r2SCAN+rVV10 gives C$_{16}$H$_{12}$N$_{2}$O$_{6}$Zn (P$\bar{1}$) an average N Bader charge of -1.34 e, an average H Bader charge of 0.28 e, an average Zn Bader charge of 1.36 e, an average C Bader charge of 0.34 e and an average O Bader charge of -1.25 e.
r2SCAN+rVV10 predicts that Cl$_{4}$GaHg (P$\bar{1}$) has a VB1–VB2 splitting of 0.69 eV.